DFT results

We ran transition-state theory on rev-vdW-DF2//r²SCAN+rVV10 on the reaction C6H6N* + H2O → aniline + OH* at a full inhibitor layer of aniline (bound by aniline + OH* → C6H6N* + H2O; 4.2 per nm²) on a-HfO2 slab with 6.7 surface OH per nm² (A = 1.19 nm², P = 10 Pa) (remark: r2SCAN+rVV10 missed its lab check on layers' densities and losses; a higher saddle may lie on the way; one patch of a glass that a learned potential made; the loss may only thin the layer) and found that its log10(r_net / s⁻¹) per site at 150 °C, competing reactions neglected is 2.8, its log10(r_net / s⁻¹) per site at 250 °C, competing reactions neglected is 2.4, its log10(r_net / s⁻¹) per site at 350 °C, competing reactions neglected is 2.1 and its log10(r_net / s⁻¹) per site at 450 °C, competing reactions neglected is 2.0.